Computed values

HSE06 + SOC gives hole-type charge carriers in NbS2Br2 (P-1, no. 2) a Seebeck coefficient at 900 K (doping 1e+18 per cm³) of 753 μV/K, a Seebeck coefficient at 900 K (doping 1e+19 per cm³) of 554 μV/K, a Seebeck coefficient at 900 K (doping 1e+20 per cm³) of 356 μV/K and a Seebeck coefficient at 900 K (doping 1e+21 per cm³) of 152 μV/K.